Simulation summary

We ran GGA-PBEsol on Ca,Nb co-doped antipolar orthorhombic Pbca HfO2 with 6.25% Ca and 12.5% Nb on the cation sites (stress-free, one quasi-random Hf26Nb4Ca2O64 cell) (remark: not checked against measurements) and found that its energy relative to the polar Pca21 phase is -14.0 meV per formula unit.
We ran GGA-PBEsol on Al,Gd-codoped t-Hf0.5Zr0.5O2 (P42/nmc) with 6.25% Al and 6.25% Gd on the cation sublattice and 3.12% of O sites vacant for charge compensation (stress-free, one quasi-random Hf14Zr14Al2Gd2O62 cell) (remark: the same calculation in r2SCAN+rVV10 missed its lab check; the tetragonal cell is distorted, and is tetragonal only on average) and found that its energy relative to the polar Pca21 phase is -52.8 meV per formula unit.